When Cu2HgGeTe4 (I-42m) is measured, the density is 6.743 g/cm³ (tetragonal, calculated from X-ray cell). r²SCAN gives stannite Cu2HgGeTe4 [I-42m, no. 121] a crystallographic density D_x of 6.59 g/cm^3, a signed distance to the hull of all other phases (positive above) of 1 meV atom⁻¹, a cohesive energy of the solid of 2.80 eV per atom and an electronic DOS g(E_F) of 0.03 per eV per atom.
r²SCAN gives Sm2RuIr3 [P63/mmc, no. 194] a crystallographic density D_x of 14.87 g/cm^3, a signed distance to the hull of all other phases (positive above) of -13 meV atom⁻¹ and an electronic DOS g(E_F) of 0.66 per eV per atom.
rev-vdW-DF2 gives Si15AsF64 [P-43m, no. 215] a crystallographic density D_x of 2.19 g/cm^3 and a signed distance to the hull of all other phases (positive above) of 20 meV atom⁻¹.
r²SCAN+U gives BaSr4O5 [C2/m, no. 12] a crystallographic density D_x of 5.24 g/cm^3 and a signed distance to the hull of all other phases (positive above) of 17 meV atom⁻¹.
r²SCAN+rVV10 predicts that In4SnSe4 [Pa-3, no. 205] has a crystallographic density D_x of 5.70 g/cm^3, a signed distance to the hull of all other phases (positive above) of -17 meV atom⁻¹ and a cohesive energy of the solid of 3.36 eV per atom.
r²SCAN+rVV10 gives BiRuO5 [P1, no. 1] a crystallographic density D_x of 5.87 g/cm^3, a signed distance to the hull of all other phases (positive above) of 159 meV atom⁻¹ and a cohesive energy of the solid of 4.28 eV per atom.
r²SCAN+rVV10 predicts that NdAgGa3 [I4mm, no. 107] has a crystallographic density D_x of 7.79 g/cm^3, a signed distance to the hull of all other phases (positive above) of 45 meV atom⁻¹ and an electronic DOS g(E_F) of 0.22 per eV per atom.
r²SCAN+rVV10 gives RbSn3As3 [Pnma] a crystallographic density D_x of 5.27 g/cm^3, a signed distance to the hull of all other phases (positive above) of -47 meV atom⁻¹ and a cohesive energy of the solid of 3.22 eV per atom.